Computed values

Crystal; Space group; System; Functional; Remark; Result
In5GaP4Sb2; P3m1, #156; neutral Sb antisite on the In site (Sb_{In}) (site 3 of 5), 36-atom supercell, elemental reference states; vdW-DF; doubtful: it includes the strain energy of another functional's geometry; energy of formation 1.65 eV
WMoSTe3; Cm, #8; I-for-Te substitution (I_{Te}) (site 1 of 3), 1 of 12 replaced; r²SCAN+rVV10; -; ΔE_sub 0.51 eV
In2Al2As3Sb; P3m1, #156; Se-for-Sb substitution (Se_{Sb}), 1 of 4 replaced; PET-OMAD-S (machine-learned potential); -; ΔE_sub -0.90 eV
Ti2V13W12; Cm, #8; long dopant–dopant distance; hybrid DFT (HSE06); doubtful: it includes the strain energy of another functional's geometry; pair interaction energy (negative = attractive) -0.262 eV